Computed values

With rev-vdW-DF2, we obtain for an ordered monolayer of the amine C4H11N (R-NH2 → RNH2*, R = butyl) on clean wz-ZnO(10-10) surface (areal density 2.98 nm⁻², 1-molecule supercell) (remark: this kind of calculation missed its lab check; such tilts were far too large) a chain tilt θt away from the perpendicular to the surface of 76 °.
With rev-vdW-DF2, we obtain for an ordered monolayer of the amine C10H6F17N (R-NH2 → RNH2*, R = 1H,1H,2H,2H-perfluorodecyl) on bare m-ZrO2(001) surface (areal density 3.73 nm⁻², 1-molecule supercell) (remark: this kind of calculation missed its lab check; such tilts were far too large) a chain tilt θt away from the perpendicular to the surface of 8 °.